Crystal; Symmetry; Method; Average DOS within approximately ±0.4 eV of the Fermi level [states/eV per atom]
ordered Hf0.5Zr0.5IrNi; Pm; AM05; 0.758